At the DFT (PBEsol) level, CoGe₈Pd₂Ru in C2, no. 5 shows an atomic volume of 15.9 Å3/atom.
According to r2SCAN meta-GGA, PtSnZn₂ in P6₃/mmc, no. 194 has a crystallographic density D_x of 10.42 g/cc, an average distance from each atom to its closest neighbor of 2.588 Å, a length of lattice vector a of 4.528 Å, a c of 7.983 Å and a mean distance d_avg of the 3 nearest atoms from the Sn site of 2.614 Å.
At the rVV10 level, ZnNi2Br6 in P-31m (on the lattice of CdNi2Br6) shows a bulk modulus K of 19 GPa.
At the DFT (PBEsol) level, ordered Hg₀.₅Zn₀.₅Se₀.₁₂₅S₀.₁₂₅Te₀.₇₅ in P1, no. 1 (biaxially strained by +3.6% in the (001) plane) shows an energy relative to the unstrained structure of 17.86 meV/atom and a mean biaxial stress (tension positive) of 2.707 GPa.
At the r2SCAN meta-GGA level, TaCo2 in Fd-3m (at 3 GPa) shows a D(E) averaged from about 0.2 eV below to about 0.2 eV above E_F of 0.771 states/eV per atom, a spin polarization near the Fermi level of 24.92 % and a max. atomic spin moment m_s of 1.486 μ_B.
According to HSE12, C₄H₁₆B₅NO₁₁ in P1, no. 1 (biaxially strained by +1.5% in the (001) plane) has a calculated direct band gap of 7.684 eV.
According to BEEF-vdW, PdSiS in Pca21 (remark: doubtful: the gap is so narrow that the bands may be inverted) has a hole effective mass (harmonic mean over directions) of 0.360 m₀.
According to optB88-vdW, PbGe6Se3Te4 in R3m has an electron effective mass m* of 0.35 m₀.